Calculated properties

r²SCAN+SOC run on titanium tungsten silicide TiW4Si10 (I4/mmm, #139), Cr(W) center (site 1 of 2), with 12.5% chromium finished: electronic density of states near the Fermi level (within about 0.4 eV) = 0.194 states/eV per atom
r²SCAN+SOC run on CaY2Au2CuIn3 (Cm), Li substituting for Au, 1 in 6 finished: electronic density of states near the Fermi level (within about 0.4 eV) = 0.457 states/eV per atom
DFT (r2SCAN) run on Hf-Co-Pt compound Hf5Co2Pt (Fmmm, #69), Ir(Co) center, 1-in-8 replacement finished: electronic density of states near the Fermi level (within about 0.4 eV) = 0.959 states/eV per atom
hybrid DFT (HSE06) run on Au-Cu-In compound Au12CuIn3 (P4/mmm, #123), neutral V(In) center (site 2 of 2), 32 atoms/cell finished: electronic density of states near the Fermi level (within about 0.4 eV) = 0.249 states/eV per atom
hybrid DFT (HSE06) run on calcium rhodium germanide CaRh2Ge2 (P4/nmm, #129), neutral V(Rh) center (5-fold site), 30 atoms/cell finished: electronic density of states near the Fermi level (within about 0.4 eV) = 0.333 states/eV per atom
hybrid DFT (HSE06) run on C15 TaV2 (Fd-3m), Pt substituting for V, 1 in 16 finished: electronic density of states near the Fermi level (within about 0.4 eV) = 0.369 states/eV per atom
hybrid DFT (HSE06) run on α-ditantalum carbide, Cl(C) center, with 11.1% chlorine finished: electronic density of states near the Fermi level (within about 0.4 eV) = 0.309 states/eV per atom
DFT (r2SCAN) run on MgIn4Ga4 (I4/mmm), neutral He interstitial, 27-atom cell (remark: doubtful) finished: electronic density of states near the Fermi level (within about 0.4 eV) = 0.355 states/eV per atom
DFT-PBEsol run on As2Sb2TiZr3 (P3m1, #156), neutral Ti(Sb) center (next to 3 Ti and 3 Zr), 32 atoms/cell finished: electronic density of states near the Fermi level (within about 0.4 eV) = 0.605 states/eV per atom
DFT (r2SCAN) run on Al8C3N4 (R-3m) finished: electronic density of states near the Fermi level (within about 0.4 eV) = 0.086 states/eV per atom
rev-vdW-DF2 run on SrMg2Ir4Si4 (I-42m) finished: electronic density of states near the Fermi level (within about 0.4 eV) = 0.380 states/eV per atom
r²SCAN+rVV10 run on Mg-Sc-Cu-Ga compound MgScCu2Ga2 (P-3m1, #164), neutral Ga(Sc) center, 36 atoms/cell finished: electronic density of states near the Fermi level (within about 0.4 eV) = 0.345 states/eV per atom
hybrid DFT (HSE06) run on WTi2C2Si (P3m1), Mn substituting for Ti (site 3 of 4), 1 in 16 (remark: doubtful: the cells may differ in a second way, such as a distortion that only some of them made, so their differences needn't come from the stated change) finished: electronic density of states near the Fermi level (within about 0.4 eV) = 0.288 states/eV per atom
DFT (LDA) run on magnesium nickel antimonide MgNi2Sb (Fm-3m, #225), Ag(Ni) center, 1-in-16 replacement finished: electronic density of states near the Fermi level (within about 0.4 eV) = 0.459 states/eV per atom
DFT (LDA) run on Zn3Ga2Ge3N8 (Cmm2), In substituting for Ge (site 2 of 2), 1 in 6 finished: electronic density of states near the Fermi level (within about 0.4 eV) = 0.145 states/eV per atom
vdW-DF run on α-tungsten diphosphide finished: electronic density of states near the Fermi level (within about 0.4 eV) = 0.329 states/eV per atom
DFT-PBEsol run on Ca-Mg-La compound CaMgLa2 (P4mm, #99), neutral O(i) center, 32 atoms/cell finished: electronic density of states near the Fermi level (within about 0.4 eV) = 1.151 states/eV per atom
r²SCAN+D3(BJ) run on CF2Ti2 (P-3m1, #164) finished: electronic density of states near the Fermi level (within about 0.4 eV) = 0.335 states/eV per atom
rev-vdW-DF2 run on Sc5HfCu4 (P4/mmm), Ta substituting for Hf, 1 in 4 finished: electronic density of states near the Fermi level (within about 0.4 eV) = 0.948 states/eV per atom
DFT-PBEsol run on Y-Pt-In compound Y2Pt2In3 (C2/m, #12), neutral V(Pt) center, 28 atoms/cell finished: electronic density of states near the Fermi level (within about 0.4 eV) = 0.618 states/eV per atom
BEEF-vdW run on MoNbSeTe3 (P3m1, #156) finished: electronic density of states near the Fermi level (within about 0.4 eV) = 0.572 states/eV per atom
PBEsol+SOC run on Nb-Pd-Ag compound NbPd14Ag (P4/mmm, #123) finished: electronic density of states near the Fermi level (within about 0.4 eV) = 1.125 states/eV per atom
DFT (LDA) run on Ru-Ga compound RuGa (P4/mmm, #123), In(Ga) center, doped with 12.5% indium and biaxially strained by -1.5% in the (001) plane finished: electronic density of states near the Fermi level (within about 0.4 eV) = 0.829 states/eV per atom
hybrid DFT (HSE06) run on Ni-Cu-Al compound Ni2CuAl3 (P21/m, #11), neutral O(i) center, 24 atoms/cell finished: electronic density of states near the Fermi level (within about 0.4 eV) = 0.214 states/eV per atom
r²SCAN+SOC run on Sr-Ag compound Sr5Ag3 (Fmmm, #69), La(Sr) center (4-fold site), 1-in-20 replacement finished: electronic density of states near the Fermi level (within about 0.4 eV) = 0.728 states/eV per atom
r²SCAN+rVV10 run on Mn3Fe4 (R3m) (remark: not the ground state; doubtful: the cells may be in different spin or electronic states, so their differences needn't come from the stated change) finished: electronic density of states near the Fermi level (within about 0.4 eV) = 0.889 states/eV per atom
DFT (r2SCAN) run on tantalum vanadium germanide Ta9VGe6 (Amm2, #38) finished: electronic density of states near the Fermi level (within about 0.4 eV) = 0.505 states/eV per atom
HSE12s run on Ca-Bi compound Ca5Bi3 (P63/mcm, #193) finished: electronic density of states near the Fermi level (within about 0.4 eV) = 0.246 states/eV per atom
hybrid DFT (HSE06) run on V-Ir compound VIr3 (Pm-3m, #221) finished: electronic density of states near the Fermi level (within about 0.4 eV) = 0.359 states/eV per atom
DFT-PBEsol run on La-Pt-Sn compound La5Pt2Sn (Fmmm, #69), neutral Sn(Pt) center (site 2 of 2), 32 atoms/cell finished: electronic density of states near the Fermi level (within about 0.4 eV) = 1.137 states/eV per atom
r²SCAN+SOC run on monoclinic Rb3As2 (C2/c, monoclinic), substitutional K impurity at the Rb site (10-fold site), sublattice concentration 1/18 finished: electronic density of states near the Fermi level (within about 0.4 eV) = 0.831 states/eV per atom
MS0 run on Mg7In2Ga2 (C2/m), Pb substituting for In, 1 in 6 finished: electronic density of states near the Fermi level (within about 0.4 eV) = 0.350 states/eV per atom